{"formula": "niobium arsenide NbAs", "sg": "No. 109", "case": "freestanding 2.95-nm-thick (001)-oriented thin film, 20 atomic planes, asymmetric terminations, upper face ending in Nb and carrying ordered F adatoms at a coverage of 8.3 nm⁻², 300 K, in-plane transport along the less conducting <100> axis, site-projected within atomic spheres", "xc": "r²SCAN", "share of the ballistic conductance (on the adsorbed F) [%]": 1.0, "share of the ballistic conductance (layer 1 from the top, Nb) [%]": 14.7, "share of the ballistic conductance (layer 2 from the top, As) [%]": 1.2, "share of the ballistic conductance (layer 3 from the top, Nb) [%]": 11.1, "share of the ballistic conductance (layer 4 from the top, As) [%]": 1.0, "share of the ballistic conductance (layer 5 from the top, Nb) [%]": 6.0}
{"formula": "HfN", "sg": "Fm-3m", "case": "free-standing 1.12 nm thick (110) film, 7 atomic layers, 300 K, current along [1-10], by projection on atomic spheres", "xc": "r²SCAN", "remark": "magnetic here, unlike the bulk, perhaps spuriously", "share of the ballistic conductance (layer 1 from the top, Hf/N) [%]": 17.7, "share of the ballistic conductance (layer 2 from the top, Hf/N) [%]": 10.0, "share of the ballistic conductance (layer 3 from the top, Hf/N) [%]": 14.2, "share of the ballistic conductance (layer 4 from the top, Hf/N) [%]": 16.2}
{"formula": "tantalum silicide TaSi2", "sg": "No. 180", "case": "freestanding 0.78-nm-thick (10-11)-oriented thin film, 20 atomic layers, symmetric Si termination, as-cut d12 = 0.67 Å to the subsurface Si layer, T = 300 K, I ∥ [1-210], atomic-sphere projection", "xc": "r²SCAN", "share of the ballistic conductance (layer 19 from the top, Si) [%]": 2.8, "share of the ballistic conductance (layer 20 from the top, Si) [%]": 1.7}
{"formula": "tungsten carbide WC", "sg": "No. 187", "case": "freestanding 0.71-nm-thick (0001)-oriented thin film, 5 atomic planes, W termination on each side, ordered N adsorption on the top surface at 6.8 atoms nm⁻², [11-20] transport at 300 K, from projections onto atom-centered spheres", "xc": "r²SCAN", "share of the ballistic conductance (on the adsorbed N) [%]": 6.4, "share of the ballistic conductance (layer 1 from the top, W) [%]": 38.0, "share of the ballistic conductance (layer 2 from the top, C) [%]": 3.1, "share of the ballistic conductance (layer 3 from the top, W) [%]": 14.9, "share of the ballistic conductance (layer 4 from the top, C) [%]": 3.8, "share of the ballistic conductance (layer 5 from the top, W) [%]": 33.8}
{"formula": "ZrSi2", "sg": "Cmcm", "case": "free-standing 0.93 nm diameter [100] nanowire, 15 atoms per repeat, as Zr5Si10, 300 K, current along the wire, by projection on atomic spheres", "xc": "r²SCAN", "remark": "partly reconstructed from the ideal cut; magnetic here, unlike the bulk, perhaps spuriously; its moments gain little, and may vanish with more k-points", "share of the ballistic conductance (on the undercoordinated atoms) [%]": 85.0}
{"formula": "Al2Sc", "sg": "Fd-3m", "case": "free-standing 1.96 nm thick (111) film, 17 atomic layers, both faces Al-terminated and cut 1.64 Å above the next Sc layer, 300 K, current along [10-1], by projection on atomic spheres", "xc": "r²SCAN", "share of the ballistic conductance (layer 7 from the top, Al) [%]": 0.8, "share of the ballistic conductance (layer 8 from the top, Sc) [%]": 10.0, "share of the ballistic conductance (layer 9 from the top, Al) [%]": 2.5, "share of the ballistic conductance (layer 10 from the top, Sc) [%]": 10.0, "share of the ballistic conductance (layer 11 from the top, Al) [%]": 0.8, "share of the ballistic conductance (layer 12 from the top, Sc) [%]": 9.5}
{"formula": "CuAl2 intermetallic", "sg": "No. 140", "case": "freestanding 3.11-nm-thick (110)-oriented thin film, 29-layer slab, Al-terminated on both sides, outermost Al–Al interlayer spacing 1.35 Å before relaxation, ordered O adlayer on the top surface at 4.9 atoms/nm², transport along [001] at 300 K, projected onto atomic spheres", "xc": "r²SCAN", "share of the ballistic conductance (layer 24 from the top, Al) [%]": 1.6, "share of the ballistic conductance (layer 25 from the top, Al) [%]": 3.1, "share of the ballistic conductance (layer 26 from the top, Al) [%]": 1.4, "share of the ballistic conductance (layer 27 from the top, Cu) [%]": 7.5, "share of the ballistic conductance (layer 28 from the top, Al) [%]": 1.3, "share of the ballistic conductance (layer 29 from the top, Al) [%]": 3.2}
{"formula": "Al", "sg": "No. 225", "case": "freestanding 2.41-nm-diameter nanowire oriented along the [111] direction, resolved by projection on spheres around the atoms, axial current, 300 K, 199 atoms in the 1D unit cell", "xc": "r²SCAN", "remark": "the k-mesh may miscount a channel", "share of the ballistic conductance (on the undercoordinated atoms) [%]": 39.0}
{"formula": "ruthenium silicide RuSi", "sg": "No. 221", "case": "freestanding 0.87-nm-diameter nanowire oriented along the [111] direction, 24 atoms/cell, cell formula Ru12Si12, 300 K, I ∥ wire axis, site-projected within atomic spheres", "xc": "r²SCAN", "share of the ballistic conductance (on the undercoordinated atoms) [%]": 90.0}
{"formula": "Re", "sg": "No. 194", "case": "freestanding 1.25-nm-diameter nanowire oriented along the [2-1-10] direction, resolved by projection on spheres around the atoms, axial current, 300 K, 23 atoms in the 1D unit cell", "xc": "r²SCAN", "share of the ballistic conductance (on the undercoordinated atoms) [%]": 70.0}
{"formula": "Cu3Al intermetallic", "sg": "No. 59", "case": "freestanding 0.77-nm-diameter nanowire oriented along the [010] direction, lattice setting a < b, 20 atoms per axial period, Al5Cu15, at 300 K, axial current, partitioned by projection on atom-centred spheres", "xc": "r²SCAN", "share of the ballistic conductance (on the undercoordinated atoms) [%]": 81.0}
{"formula": "Ir", "sg": "Fm-3m", "case": "free-standing 5.12 nm thick (111) film, 23 atomic layers, 300 K, current along [10-1], by projection on atomic spheres", "xc": "r²SCAN", "share of the ballistic conductance (layer 1 from the top) [%]": 5.5, "share of the ballistic conductance (layer 2 from the top) [%]": 4.7, "share of the ballistic conductance (layer 3 from the top) [%]": 4.0, "share of the ballistic conductance (layer 4 from the top) [%]": 4.1, "share of the ballistic conductance (layer 5 from the top) [%]": 4.2, "share of the ballistic conductance (layer 6 from the top) [%]": 4.3}
{"formula": "Mo3Al intermetallic", "sg": "No. 223", "case": "freestanding 0.97-nm-diameter nanowire oriented along the [100] direction, 24 atoms/cell, cell formula Al6Mo18, 300 K, I ∥ wire axis, site-projected within atomic spheres", "xc": "r²SCAN", "remark": "magnetic here, unlike the bulk, perhaps spuriously; functionals differ widely on its moments", "share of the ballistic conductance (on the undercoordinated atoms) [%]": 82.0}
{"formula": "Mo", "sg": "No. 229", "case": "freestanding 4.91-nm-thick (110)-oriented thin film, 22 atomic layers thick, [1-1-1] transport at 300 K, states projected onto atom-centered spheres", "xc": "r²SCAN", "share of the ballistic conductance (layer 13 from the top) [%]": 4.4, "share of the ballistic conductance (layer 14 from the top) [%]": 4.4, "share of the ballistic conductance (layer 15 from the top) [%]": 4.4, "share of the ballistic conductance (layer 16 from the top) [%]": 4.4, "share of the ballistic conductance (layer 17 from the top) [%]": 4.3, "share of the ballistic conductance (layer 18 from the top) [%]": 4.2}